Ag6MnF12 (space group No. 148) was studied in r²SCAN+U, where its net spin moment equals 0.05 μ_B/atom.
NbNi5Pt6 (space group Cmmm) was studied in r2SCAN meta-GGA, where its net spin moment equals 0.38 μ_B/atom.
Within r2SCAN meta-GGA, ZnBeCr4S8 (space group F-43m) is found to have a net spin moment of 0.00 μ_B/atom.
Within r²SCAN+U+rVV10, NiC4O4·6H2O (space group No. 14) is found to have a net spin moment of 0.07 μ_B/atom.
Within r2SCAN meta-GGA, V2RuPt (space group Cmmm) is found to have a net spin moment of 0.00 μ_B/atom.
C16H14CuO6 (space group P21/c) was studied in r²SCAN+rVV10, where its net spin moment equals 0.03 μ_B/atom.
CoTe2I (space group P-1) was studied in r²SCAN+rVV10, where its net spin moment equals 0.00 μ_B/atom.
Within r²SCAN+U, La2Ti3VO10 (space group No. 21) is found to have a net spin moment of 0.19 μ_B/atom.